First-principles data

formula; space group; functional; result
SrCaTi2F10; C2; SevenNet-0+D3(BJ) (machine-learned potential); "G_VRH 22.05 GPa; E_VRH 59.31 GPa; highest phonon frequency at q = 0 for the cell used in the calculation 558.8 cm^-1; alloy formation enthalpy from the C2/c parent compounds CaTiF5 and SrTiF5 0.411 meV atom⁻¹; Poisson's ratio (Voigt–Reuss–Hill average) 0.344; v_L (polycrystal) 5.473 km/s"
SrErIr4; F-43m; DFT-PBEsol; formation energy -0.46 eV atom⁻¹